Calculated properties

## gas-phase reaction Si(OMe)3(OiPr) → Si(OMe)3 + OiPr
a collision-limit estimate on PBE0-D3(BJ) results
remark: not checked against measurements
upper-bound log10 k(p→∞) at 200 °C, with k in s⁻¹: -34.8
upper-bound log10 k(p→∞) at 300 °C, with k in s⁻¹: -25.2
upper-bound log10 k(p→∞) at 400 °C, with k in s⁻¹: -18.5

## clean GaAs(001) β2(2×4), reaction Ga(C2H5)3(g) → Ga(C2H5)2* + C2H5* (dissociative adsorption) at the two atoms of one dimer (bare As and bare As), upper dimer, 2.55 nm² supercell
transition-state theory on r2SCAN+rVV10 results
remark: this method missed its lab check on barriers
log₁₀ of the first-order rate constant for reaction from the adsorbed state, in s⁻¹, at 400 °C: 4.0
log₁₀ of the first-order rate constant for reaction from the adsorbed state, in s⁻¹, at 550 °C: 5.5
log₁₀ of the first-order rate constant for reaction from the adsorbed state, in s⁻¹, at 700 °C: 6.6